Calculated properties

Within PBE+D3(BJ), cristobalite-type BAsO4 (+1.5% biaxial strain in the (001) plane) is found to have an elastic strain energy of 1.075 meV/atom and a half-trace of the in-plane stress tensor (compression negative) of 0.999 GPa.
Within r²SCAN, MgMnC2O6 [R-3] is found to have a net magnetization of 0.50 μB/atom.
Within GGA-PBEsol, Fe7Co5Ni2 [P2/m] (-2% uniaxial strain along [001]) is found to have a maximum first-shell bond length around nickel of 2.830 Å and a mean lateral strain ε_lat of 0.898 %.
Within GGA-PBEsol, Sc2AlN3 [P-3m1] (remark: without LO-TO splitting) is found to have a highest-frequency Γ mode without LO–TO splitting of 699 1/cm.
Within r²SCAN, TiF [P42/mmc] (at 10 GPa) is found to have a calculated energy gap of 0.00 eV.
Within LDA, an ultrathin sheet of Hf3S4Se2 is found to have a hole effective mass m_h* harmonically averaged over directions of 0.205 m0.
Within PET-OMat-S (machine-learned potential), HfCoSi [F-43m] (remark: without LO-TO splitting) is found to have a highest-frequency Γ mode without LO–TO splitting of 256 1/cm.
Within GGA-PBEsol, AlInGa2As4 [P-4m2] (-1.5% uniaxial strain along [110]) is found to have a length of lattice vector a of 4.070 Å, a cell length c of 23.26 Å, a density of 5.008 g/cm3, an average nearest-neighbour interatomic distance of 2.484 Å, a minimum distance from As to its nearest neighbors of 2.467 Å and a maximum first-shell bond length around arsenic of 2.597 Å.
Within SevenNet-l3i5 (machine-learned potential), CsLiTa2O6 [R3m] (remark: without LO-TO splitting) is found to have a highest-frequency Γ mode without LO–TO splitting of 863 1/cm.
Within GGA-PBE, PbRuO3 [Pm-3m] (remark: doubtful: it includes the strain energy of another functional's geometry) is found to have a formation energy of -0.88 eV/atom.
AuBiF4 [Cmmm] was studied in PBE+D3(BJ) (remark: doubtful), where its hole effective mass m_h* harmonically averaged over directions equals 3.097 m0.
SnMgSeTe [P3m1] was studied in GGA-PBE, where its calculated energy gap equals 0.34 eV.